DFT results

## GeSi₃O₈ (space group #65)
PBE0 results
theoretical largest energy gap near the Fermi level: 6.316 eV
theoretical HOMO-LUMO gap: 6.316 eV

## Cu3Ti-type Cu₃Sn
GGA-PBEsol results
formation energy from the elements: -0.03 eV/atom
observed: formation enthalpy -32.8 kJ/mol, or -0.085 eV/atom (orthorhombic Cu3Ti type)

## GeSi₃C₃Sn (space group #8)
HSE06 hybrid DFT results
theoretical energy gap: 0.50 eV

## alpha-NaVO₃, (001)-oriented surface, 11.2 Å thick film
GGA-PBE results
E_surf: 0.41 J/m^2

## W₃MoSTe₇ (space group #6), sheet, layer number N = 1
GGA-PBEsol results
theoretical energy gap: 0.00 eV

## Ni₄GeSi (space group #31)
PET-OMat-S (machine-learned potential) results
formation energy from the elements: -0.42 eV/atom

## AuTlSe₂ (space group #119)
PET-MAD-S 1.6 (machine-learned potential) results
volume per atom: 25.6 Å³ per atom

## spinel FeCr₂S₄, neutral vacant chromium site, 28 atoms/cell
r2SCAN meta-GGA results
mean density of states in a window of roughly ±0.4 eV centred on EF: 0.259 states/eV per atom
spin polarization around the Fermi energy: 89.29 %
total spin moment per cell: 2 μ_B
maximum atom-resolved spin moment: 3.468 μ_B

## NbS₂ (space group #141)
GGA-PBEsol results
mean density of states in a window of roughly ±0.2 eV centred on EF: 0.367 states/eV per atom

## Bi₂Te₃ (space group #166), sheet, layer number N = 1
DFT-LDA results
valence band maximum below the vacuum level: 5.59 eV
observed: Bi2Te3 (R-3m): ionisation energy 5.3 eV (photoemission threshold)

## Nb₂C (space group #164), (112̄0)-oriented surface, 4.7 Å thick film
GGA-PBE results
⟨dNN⟩: 2.100 Å
slab thickness d between the centres of the outermost atoms: 2.975 Å
shortest interatomic contact: 2.068 Å

## HfSnO₄ (space group #65), fluorine dopant on an oxygen site (next to 2 Hf and 1 Sn), 1 of 16 replaced
SevenNet-0 (machine-learned potential) results
substitution energy E_sub: 0.45 eV

## In3Ga3Se4Te2 (space group Cm)
PBE+D3(BJ) results
volume per atom: 28.6 Å³ per atom

## GaAl₃P₃As (space group #25), mercury dopant on a gallium site, 1 of 4 replaced
PET-MAD-S 1.6 (machine-learned potential) results
substitution energy E_sub: 1.73 eV

## RbNaHI (space group #99), tellurium dopant on an iodine site, 25% Te doping
GGA-PBE results
lattice parameter a: 4.303 Å
unit-cell parameter c: 7.496 Å
doped-site bond distance d_avg, averaged over the 4 nearest neighbours: 3.204 Å
relative variation of the volume per atom: -0.786 %

## BiSbSeTe₂ (space group #11)
r2SCAN+D3(BJ) results
avg. interlayer spacing: 10.22 Å